| formula | space group | case | theory | remark | isotropic ¹¹⁵In hyperfine coupling a [MHz] | axial ¹¹⁵In hyperfine coupling b (A∥ = a + 2b) [MHz] |
|---|---|---|---|---|---|---|
| cubic In₂O₃ | - | carbon–tin complex (C_O–Sn_In), charge 0, spin 1/2, on the In site with 6 O at a mean 2.18 Å, about C1 symmetry, nucleus: In with 5 O at 2.12 to 2.29 Å and 1 C at 2.40 Å, 2.4 Å from the atom with the most spin | PBEsol on HSE06 geometries | the isotropic part lacks core polarization | 456 | 37.6 |
| zinc-blende InP | F-43m, No. 216 | carbon–cadmium complex (C_P–Cd_In), charge -1, spin 1/2, about C3v symmetry, nucleus: In with 4 P at 2.55 to 2.56 Å, 4.68 Å from the atom with the most spin, mean of 3 alike | r²SCAN on HSE06 geometries | the isotropic part lacks core polarization; in a test radical the isotropic part was over 25% off the all-electron value | -16.8 | -0.54 |